{"compound": "interstitial C at the asymmetric 52.2° grain boundary (3 -4 0)/(2 -11 10) (Σ75) in CsCl-type RuAl", "system": "site ranked 2 of 125 from the most stable by a learned potential, 0.75 solute atoms per nm²", "method": "r²SCAN", "remark": "not checked against measurements", "segregation energy (segregated site minus most favorable site in bulk RuAl) [eV]": -1.48}